YAgSe2 (space group P212121) by EV93 → calculated smallest valence-to-conduction band gap at the same k-point 1.529 eV
(11-20)-oriented HgZnSeTe surface (space group #156), 4.3 Å thick by HSE06 → calculated smallest valence-to-conduction band gap at the same k-point 2.692 eV
(001)-oriented WAlO4 surface (space group #14), 10.0 Å thick by HISS (remark: doubtful) → calculated smallest valence-to-conduction band gap at the same k-point 0.307 eV
RbKSc2As2O (space group #107) by r2SCAN → calculated smallest valence-to-conduction band gap at the same k-point 0.325 eV